DFT results

SCAN+rVV10 gives a neutral Pd-on-Hf antisite defect in MgHf2Pd9 (space group P4/mmm, #123) (24-atom cell, chemical potentials of the pure elements) (remark: doubtful: it includes the strain energy of another functional's geometry) a formation energy E_f of 4.2 eV.
GAM predicts that a neutral vacant Ge site (site 5 of 5) in Si8Ge5Sn3 (space group P3m1, #156) (64-atom cell, chemical potentials of the pure elements) (remark: doubtful: it includes the strain energy of another functional's geometry) has a formation energy E_f of 1.8 eV.
hybrid DFT (HSE06) gives a neutral C interstitial in Ti4TaC4 (space group I4/m) (36-atom cell, from the pure elements) (remark: doubtful: it includes the strain energy of another functional's geometry) a formation energy E_f of -2.5 eV.
hybrid DFT (HSE06) predicts that a neutral vacant Al site in Al2S3 (space group I4_1md, #109) (S-rich environment, 40 atoms per supercell) has a formation energy E_f of 2.0 eV.